{"compound": "non-crystalline In–Ga–Zn oxide with [In]:[Ga]:[Zn] = 4:2:3", "system": "Zn atom (neighbours O at 1.88, 1.96, 1.97 and 2.02 Å; nearest metal Zn at 2.98 Å; 2.59 Å from the defect) at interstitial H (charge +1; as a hydroxyl; nearest metals Zn at 2.4 Å, In at 2.5 Å, Zn at 2.6 Å, In at 2.7 Å and Ga at 3.0 Å)", "method": "r²SCAN ΔSCF", "remark": "not checked against measurements; a learned potential made the glass; without the cell's charged background, about 0.2 eV higher per unit of positive charge", "Zn 2p core-level shift (CLS) from the mean Zn binding energy in the pristine film [eV]": 0.44}